Computed values

We ran r2SCAN meta-GGA on the trirutile Cr<sub>2</sub>TeO<sub>6</sub>(001) surface (13.7 Å film) and found that its surface energy per unit area is 1.62 J/m².
When the Ti<sub>Ta</sub> defect (site 3 of 3) in tetragonal ordered Ta<sub>0.75</sub>Nb<sub>0.25</sub>Mo in P4/mmm (1 in 12) is calculated with HISS, the density of states within about 0.4 eV of the Fermi energy is 0.703 states/eV per atom.
When the S<sub>Se</sub> defect in famatinite-type Cu<sub>3</sub>AsSe<sub>4</sub> (1 in 16) is calculated with GGA-PBEsol, the density of states within about 0.4 eV of the Fermi energy is 0.398 states/eV per atom.
When monoclinic zirconium nickel gallium antimonide (Zr<sub>2</sub>Ni<sub>4</sub>GaSb) in C2/m is calculated with HSE06 hybrid DFT, the calculated bandgap is 0.00 eV.
We ran GAM on the Ta<sub>Pb</sub> defect in β-lead dioxide in P4<sub>2</sub>/mnm (1 in 8) and found that its substitution energy E<sub>sub</sub> is -6.14 eV.
We ran SevenNet-l3i5 (machine-learned potential) on the neutral Zn<sub>Cu</sub> defect in monoclinic intermetallic RuCuZn<sub>2</sub> in C2/m (36-atom cell, from the pure elements) and found that its formation enthalpy is -0.01 eV.
When the neutral V<sub>Ta</sub> defect in tetragonal intermetallic TaPd in P4/mmm (32-atom cell) is calculated with OFR2, the density of states within about 0.4 eV of the Fermi energy is 0.771 states/eV per atom.
We ran HSE06 hybrid DFT on the Se<sub>S</sub> defect (site 2 of 3) in monoclinic zirconium disulfide in C2/m (16.7% Se) and found that its unit-cell parameter a is 18.86 Å, its cell parameter along the b axis is 3.723 Å, its length of lattice vector c is 6.041 Å, its mean dopant-site bond length (CN = 3) is 2.673 Å and its volumetric strain based on volume per atom is 1.429 %.
We ran GGA-PBEsol on monoclinic silver gallium telluride in P2<sub>1</sub>/c and found that its heat of formation is -0.18 eV per atom. In the lab, AgGaTe2 (I-42d) shows a formation enthalpy of -140.2 kJ/mol.
When the (100) facet of monoclinic calcium zinc germanide (CaZn<sub>3</sub>Ge<sub>2</sub>) in C2/m (7.2 Å film) is calculated with GGA-PBEsol, the surface energy per unit area is 0.85 J/m².
We ran HSE12 on cubic intermetallic TaFe<sub>4</sub>Zn in F-43m and found that its density of states within about 0.4 eV of the Fermi energy is 0.484 states/eV per atom, its spin polarization around the Fermi energy is -35.14 % and its highest spin magnetic moment among all atomic sites is 2.926 μ_B.
We ran GGA-PBEsol on Al2In4N5As in Cm and found that its mixing energy relative to In<sub>6</sub>N<sub>5</sub>As and Al<sub>6</sub>N<sub>5</sub>As in the P31m structure is 32.24 meV atom⁻¹.
When the neutral Zr<sub>i</sub> defect in monoclinic intermetallic Hf<sub>2</sub>Zr<sub>2</sub>Co<sub>2</sub>In<sub>5</sub> in P2/m (33-atom cell) is calculated with HSE12, the density of states within about 0.4 eV of the Fermi energy is 0.344 states/eV per atom.
When tetragonal intermetallic V<sub>3</sub>Cr in P4/mmm is calculated with PET-OMat-S (machine-learned potential), the bulk elastic modulus is 185 GPa.
When the neutral H<sub>i</sub> defect in orthorhombic Cd<sub>3</sub>S<sub>2</sub>Se in Immm (30-atom cell, from the pure elements) is calculated with r2SCAN+D3(BJ) (remark: doubtful: it includes the strain energy of another functional's geometry), the formation enthalpy is 0.88 eV.
We ran GGA-PBEsol on the neutral Sc<sub>Pt</sub> defect (next to 1 Al, 5 Ga and 3 Sc) in monoclinic intermetallic Sc<sub>2</sub>Pt<sub>2</sub>Ga<sub>3</sub>Al in Cm (32-atom cell) and found that its density of states within about 0.4 eV of the Fermi energy is 0.450 states/eV per atom.
When the (11-20) surface of Ba2AuO2I in R-3m (6.5 Å film) is calculated with BEEF-vdW, the EA is 2.44 eV.
We ran HSE06 hybrid DFT on the H<sub>O</sub> defect (5-fold site) in tetragonal tristrontium silicate in P4/ncc (1 in 20) and found that its calculated widest gap in the density of states around E<sub>F</sub> is 4.256 eV, its calculated highest occupied to lowest unoccupied eigenvalue gap is 0.609 eV, its total magnetization of the cell is 1 μ_B and its highest spin magnetic moment among all atomic sites is 0.069 μ_B.
When the As<sub>Si</sub> defect (next to 3 Co and 1 Ni) in rhombohedral tantalum cobalt nickel silicide (TaCoNiSi<sub>3</sub>) in R3m (1 in 12) is calculated with DFT-LDA, the density of states within about 0.4 eV of the Fermi energy is 0.357 states/eV per atom.
We ran GGA-PBEsol on the (10-10) surface of C14 HfFe2 in P63/mmc (12.6 Å film) and found that its work function φ is 3.80 eV.
When CrPdAs in Pnma is calculated with GGA-PBEsol, the density of states within about 0.4 eV of the Fermi energy is 0.361 states/eV per atom, the spin polarization around the Fermi energy is 53.68 % and the highest spin magnetic moment among all atomic sites is 3.017 μ_B.
When Ta3Nb4Rh in P4/mmm is calculated with HISS, the density of states within about 0.2 eV of the Fermi energy is 0.779 states/eV per atom.
When NbWS3Se in Pm is calculated with rVV10, the heat of formation is -0.93 eV per atom.
We ran r2SCAN meta-GGA on the neutral V<sub>W</sub> defect in tetragonal intermetallic Ta<sub>4</sub>Nb<sub>3</sub>W in P4/mmm (32-atom cell) and found that its density of states within about 0.4 eV of the Fermi energy is 1.209 states/eV per atom.